DFT results

Calculations on Pt2Ni2GeSi (Cm, #8) (on the lattice of Pt2Pd2GeSi) with DFT (PBE) yield a DOS within ~0.4 eV of E_F of 0.463 states/eV per atom.